{"compound": "orthorhombic Ga3Au4Ag2", "space_group": "No. 64", "method": "r²SCAN", "mean imaginary dielectric constant ε₂ due to interband transitions at wavelengths of 800 to 2500 nm": 58}
{"compound": "BaAg2GaTe4", "space_group": "I-42m", "method": "r2SCAN+rVV10", "mean imaginary dielectric constant ε₂ due to interband transitions at wavelengths of 800 to 2500 nm": 5.2}
{"compound": "hexagonal Cd6MgLi", "space_group": "No. 187", "method": "r²SCAN", "mean imaginary dielectric constant ε₂ due to interband transitions at wavelengths of 800 to 2500 nm": 60}
{"compound": "monoclinic Cu5Rh2", "space_group": "No. 15", "method": "r²SCAN", "mean imaginary dielectric constant ε₂ due to interband transitions at wavelengths of 800 to 2500 nm": 54}
{"compound": "tetragonal RhCrV2", "space_group": "No. 123", "method": "r²SCAN", "mean imaginary dielectric constant ε₂ due to interband transitions at wavelengths of 800 to 2500 nm": 46}
{"compound": "tetragonal AuPd14Y", "space_group": "No. 123", "method": "r²SCAN", "mean imaginary dielectric constant ε₂ due to interband transitions at wavelengths of 800 to 2500 nm": 51}
{"compound": "monoclinic Au6AgSr2Si", "space_group": "No. 12", "method": "r²SCAN", "mean imaginary dielectric constant ε₂ due to interband transitions at wavelengths of 800 to 2500 nm": 40}
{"compound": "monoclinic NiTa2Se4S2", "space_group": "No. 12", "method": "r2SCAN+rVV10", "mean imaginary dielectric constant ε₂ due to interband transitions at wavelengths of 800 to 2500 nm": 6.0}